First-principles data

an interstitial N2 molecule in amorphous InGaZnO4 (cooled at 3 K/ps), charge 0, as an N2 molecule, with N bonded to Zn at 2.18 Å, and N bonded to In at 2.42 Å by DFT (r2SCAN) (remark: a learned potential made the glass) => d(N–N) 1.096 Å, highest harmonic vibrational frequency of the defect atoms (host fixed) 2347 1/cm, mean q_Bader of that N -0.06 e